Within r²SCAN+rVV10, wurtzite GaN with Li on 4.17% of the cation sites and Zr on 8.33% of the cation sites (stress-free, one quasi-random Ga42Zr4Li2N48 cell) is found to have an average Bader charge of Ga of 1.66 e, an average Bader charge of Zr of 2.31 e, an average Bader charge of Li of 0.88 e and an average Bader charge of N of -1.68 e.